* Na-doped Cu2O (10^18 cm⁻³) grown at 750 °C with an anion share of 0.8: VASP (PBEsol with hybrid band edges) acceptor level measured from the valence-band edge 0.145 eV, log₁₀ of the concentration of compensating charges in cm⁻³ 18.73